Simulation summary

C6H12N4O8Ge in P-1, No. 2 by rVV10 => shear modulus (Hill average) 3.95 GPa, Young's modulus (Hill average) 10.68 GPa, Poisson's ratio (Hill average) 0.353
As2 Ca1 Mn1 in I4/mmm, No. 139, at p = 1.5 GPa by SevenNet-0 (machine-learned potential) => volume 19.1 Å³/atom
Cu4 Hg1 Se6 Sn2 Te2 Zn1 in Cm, No. 8, +3% axial strain along [010] at fixed cross-section by DFT-HSE06 => calculated smallest direct gap 0.373 eV
Hf1 Pt4 Sb4 Zr2 in I-42m, No. 121 by DFT-HSE06 => calculated band gap 1.34 eV
Co5 Pt4 in I4/mmm, No. 139 by WC => calculated band gap 0.00 eV
CoCu4In in F-43m, +1.6% biaxial strain in the (001) plane, other dimensions held by DFT-r2SCAN (remark: doubtful: the cells may be in different spin or electronic states, so their differences needn't come from the stated change) => net moment 0.33 μB/atom
Co3Pd2Ni3 in P3m1 by TM => density of states within about 0.2 eV of the Fermi level 1.091 states/eV per atom, spin polarisation near the Fermi level -70.16 %, largest spin moment on one atom 1.882 μB
Al2 In2 P3 Sb1 in R3m, No. 160 by DFT-PBEsol => density of states within about 0.2 eV of the Fermi level 0.097 states/eV per atom
C14H4S12 in P-1, No. 2, +1% uniaxial strain parallel to [010] by r2SCAN-L => calculated band gap 1.26 eV
Fe1 Ga1 O4 in I41md, No. 109, +0.8% biaxial strain parallel to (001) by DFT-r2SCAN => volume 9.6 Å³/atom
Fe5 Ni7 in C2/m, No. 12 by DFT-PBEsol => net moment 1.46 μB/atom
Au1 Pd2 Sn1 in Pmmm, No. 47 by PET-MAD-S 1.6 (machine-learned potential) => energy of formation -0.34 eV/atom